| Crystal | Space group | System | Method | Remark | Highest-frequency Γ mode without LO–TO splitting [cm^-1] |
|---|---|---|---|---|---|
| Mg1 Se2 Te2 Zn3 | P3m1, trigonal | (0001) plane strained biaxially by -3.6% | DFT-HSE06 | without LO-TO splitting | 323 |
| Mg1 Mo1 N2 | P63/mmc, hexagonal | (11-20) plane strained biaxially by +1.6% | DFT-r2SCAN | without LO-TO splitting | 769 |